Simulation summary

formula, method, remark, index of refraction at 1550 nm
"a-Se-Ge-Sb (25 at.% Ge and 20 at.% Sb, balance Se)", r2SCAN with HSE06's shift, a learned potential made the glass, 3.398